Calculated properties

LDA predicts that Al2NP (R3m) has an isotropic shear modulus μ (Hill approximation) of 56.50 GPa, a modulus of elasticity (Hill average) of 145.7 GPa, a C11 of 185.4 GPa, a C12 of 60.79 GPa, a C13 of 70.02 GPa and a C33 of 286.3 GPa. PET-OMAD-S (machine-learned potential) predicts that Cu4GaY (Cmmm) has a lowest Γ-point phonon frequency excluding acoustic modes (imaginary reported as negative) of 58.55 cm^-1. HSE06 predicts that Sr2FeAgO6 (R-3) has a total magnetic moment per atom of 0.42 Bohr magnetons per atom. PET-OMAD-S (machine-learned potential) gives AlBGa4N6 (R3) (under 2 GPa pressure) a volume of 10.1 Å^3/atom.